formula	system	theory	remark	result
Si(001)/SiO2 system	Si dangling bond (backed by three Si, a centre of the Pb family) near the interface, 0.9 Å into the Si from interface 1, total charge 0, reaction: Si-F + H2O → Si-OH + HF	r2SCAN	one path at one site in one model; the reactants have a lower arrangement; not checked against measurements	energy of the initial state with respect to a lone neutral passivated site and a free H2O molecule 0.20 eV
a Ge dangling bond (backed by two Si and one Ge) near the interface of SiO2 on relaxed Si0.5Ge0.5(001)	1.4 Å into the Si0.5Ge0.5 from interface 1, total charge 0, reaction: Ge-Cl + H2O → Ge-OH + HCl	r2SCAN+rVV10	one path at one site in one model; an end point may not be fully relaxed; not checked against measurements	energy of the initial state with respect to a lone neutral passivated site and a free H2O molecule -0.18 eV; final-state energy relative to the isolated neutral passivated site and gas-phase H2O 0.59 eV
near-interface Si dangling bond backed by three C, SiO2 on 4H-SiC(11-20)	0.8 Å into the 4H-SiC from interface 1, total charge 0, reaction: Si-H + H2O → Si-OH + H2	HSE06	one path at one site in one model; the reactants have a lower arrangement; not checked against measurements	energy of the initial state with respect to a lone neutral passivated site and a free H2O molecule 0.01 eV
a Si dangling bond (backed by one Ge, one O and one Si) near the interface of HfO2/SiO2 on Si0.5Ge0.5(001) strained to Si	0.4 Å into the Si0.5Ge0.5 from interface 4, the lower (001) face of Si0.5Ge0.5 against SiO2, total charge 0, reaction: Si-H + H2O → Si-OH + H2	r2SCAN	one path at one site in one model; not checked against measurements	energy of the initial state with respect to a lone neutral passivated site and a free H2O molecule -1.36 eV; transition state (TS) energy with the non-interacting neutral passivated defect and H2O gas molecule as the reference 1.03 eV